Simulation summary

Within HSE06 + one-dimensional multiphonon theory, V<sub>O</sub>-S<sub>O</sub> in monoclinic gallium(III) oxide (3-fold Ga-coordinated O site (mean distance 1.91 Å) and 3-fold Ga-coordinated O site (mean distance 1.91 Å), total magnetic moment 0 μB for q = +2 and 1 μB for q = +1, metastable configuration for q = +2) (remark: one charge is never the lowest (negative U); one vibration describes it poorly; from an extrapolated curve; such values missed their lab check badly, and real capture can be far faster) is found to have an electron-capture cross section of the +2 charge state at 150 K, direct multiphonon process of 2.9e-14 cm².